Simulation summary

Ni12InSn3 (P4/mmm) by DFT-r2SCAN => total spin magnetization with SOC 1.33 μB per formula unit
Ni2TeSe (Cm) by DFT-r2SCAN => interband part of Im ε(ω) at a photon energy of 3 eV 4.0, interband part of Im ε(ω) at a photon energy of 5 eV 6.4